First-principles data

Calculations on H2O adsorbed on a full inhibitor layer of bis(dimethylamino)dimethylsilane (bound by SiMe2(NMe2)2 + H* → SiC4H12N* + C2H7N; 2.1 per nm²) on amorphous SiO₂ surface bearing 4.1 OH groups per nm² (1.45 nm² surface unit cell) with ωB97M-V//r2SCAN+rVV10 (remark: r2SCAN+rVV10 missed its lab check on layers' densities and losses; one patch of a glass that a learned potential made; the slab has a lower form) yield an adsorption energy of the intact molecule, negative when bound of -0.57 eV.
With optB88-vdW//r2SCAN+rVV10, we obtain for MoCl5 adsorbed on a full inhibitor layer of 1-hexyne (bound by BuCCH → C6H9* + ½ H2; 5.4 per nm²) on clean W(110) (1.48 nm² surface unit cell) (remark: not checked against measurements; the adsorbed precursor is ionized, so this holds only at about one per cell) an adsorption energy of the intact molecule, negative when bound of -1.21 eV.
Calculations on MoCl5 adsorbed on a full inhibitor layer of aniline (bound by aniline → C6H6N* + ½ H2; 1.9 per nm²) on bare Ru(0001) (1.57 nm² cell) with r2SCAN+rVV10 (remark: not checked against measurements; the inhibitors move aside, over an unknown barrier) yield an adsorption energy of the intact molecule, negative when bound of -4.34 eV.
Calculations on tricarbonyl(trimethylenemethane)ruthenium adsorbed on a full inhibitor layer of ethanol (bound by EtOH + OH* → C2H5O* + H2O; 5.9 per nm²), less one molecule per cell, on amorphous HfO₂ surface bearing 6.7 OH groups per nm² (1.19 nm² surface unit cell) with ωB97M-V//r2SCAN+rVV10 (remark: not checked against measurements; one patch of a glass that a learned potential made) yield an adsorption energy of the intact molecule, negative when bound of -0.75 eV.
Calculations on Mo(CO)6 adsorbed on a full inhibitor layer of butyltrihydroxysilane (bound by Si(nBu)(OH)3 + NH2* → SiC4H11O3* + NH3; 3.4 per nm²) on amorphous Si₃N₄ surface with 4.3 NH₂ nm⁻² and 4.3 NH nm⁻² (1.16 nm² surface unit cell) with r2SCAN+rVV10 (remark: not checked against measurements; one patch of a glass that a learned potential made; the slab has a lower form) yield an adsorption energy of the intact molecule, negative when bound of -0.49 eV.
With optB88-vdW//r2SCAN+rVV10, we obtain for tricarbonyl(trimethylenemethane)ruthenium adsorbed on a full inhibitor layer of iodoethane (bound by EtI → C2H5* + I*; 2.7 per nm²), less one molecule per cell, on clean Cu(111) (1.48 nm² surface unit cell) (remark: not checked against measurements) an adsorption energy of the intact molecule, negative when bound of -0.84 eV.
Calculations on HfCl4 adsorbed on a full inhibitor layer of pyridine (bound by pyridine + H* → C5H6N*; 1.4 per nm²) on amorphous TiO₂ surface bearing 4.1 OH groups per nm² (1.46 nm² surface unit cell) with ωB97M-V//r2SCAN+rVV10 (remark: not checked against measurements; includes a rearrangement of the surface; one patch of a glass that a learned potential made; the reference layer relaxed to a lower form) yield an adsorption energy of the intact molecule, negative when bound of -1.84 eV.
With HSE06-D3(BJ)//r2SCAN+rVV10, we obtain for MoOF4 adsorbed on hydroxylated monoclinic ZrO2(-111), with 4.5 bridging OH per nm² (1.33 nm² cell) (remark: not checked against measurements; includes a rearrangement of the surface) an adsorption energy of the intact molecule, negative when bound of -3.17 eV.
With r2SCAN+rVV10, we obtain for RuO4 adsorbed on a full inhibitor layer of butylamine (bound by BuNH2 → C4H10N* + ½ H2; 5.6 per nm²), less one molecule per cell, on clean TiN(100) (1.78 nm² surface unit cell) (remark: not checked against measurements; the adsorbed precursor has a lower state, perhaps behind a barrier) an adsorption energy of the intact molecule, negative when bound of -3.57 eV.
Calculations on trichloro(cyclopentadienyl)hafnium adsorbed on clean Pt(111) (1.07 nm² surface unit cell) with r2SCAN+rVV10 (remark: its electronic state is in doubt) yield an adsorption energy of the intact molecule, negative when bound of -2.00 eV.
Calculations on HfCl4 adsorbed on F-terminated amorphous Al₂O₃ (7.2 F nm⁻²) (1.11 nm² surface unit cell) with r2SCAN+rVV10 (remark: not checked against measurements; includes a rearrangement of the surface; one patch of a glass that a learned potential made; the slab has a lower form) yield an adsorption energy of the intact molecule, negative when bound of -1.58 eV.
Calculations on tetraisopropoxohafnium adsorbed on native copper oxide modeled as Cu₂O(100) with 5.6 bridging OH nm⁻² (1.43 nm² surface unit cell) with HSE06-D3(BJ)//r2SCAN+rVV10 (remark: not checked against measurements; crowded by its periodic images; includes a rearrangement of the surface) yield an adsorption energy of the intact molecule, negative when bound of -1.74 eV.
Calculations on MoCl5 adsorbed on a full inhibitor layer of 2,2,6,6-tetramethyl-3,5-heptanedione (enol) (bound by Hthd → C11H19O2* + ½ H2; 1.3 per nm²) on clean Mo(110) (1.54 nm² surface unit cell) with r2SCAN+rVV10 (remark: not checked against measurements) yield an adsorption energy of the intact molecule, negative when bound of -6.24 eV.
Calculations on MoCl5 adsorbed on a full inhibitor layer of ethanol (bound by EtOH + OH* → C2H5O* + H2O; 4.7 per nm²), less one molecule per cell, on amorphous Ta₂O₅ surface bearing 4.7 OH groups per nm² (1.27 nm² surface unit cell) with HSE06-D3(BJ)//r2SCAN+rVV10 (remark: not checked against measurements; it binds more strongly between the inhibitors; one patch of a glass that a learned potential made; the slab has a lower form) yield an adsorption energy of the intact molecule, negative when bound of -1.27 eV.
With optB88-vdW//r2SCAN+rVV10, we obtain for MoCl5 adsorbed on a full inhibitor layer of acetylacetone (enol) (bound by Hacac + OH* → C5H7O2* + H2O; 2.8 per nm²) on wurtzite-structure (B4) CoO(0001) with 5.7 bridging OH per nm², standing in for the native oxide of cobalt (1.40 nm² surface unit cell) (remark: not checked against measurements; a surface atom is drawn up, over an unknown barrier; includes a rearrangement of the surface; its electronic state is in doubt; this method nearly closes the oxide's gap) an adsorption energy of the intact molecule, negative when bound of -3.29 eV.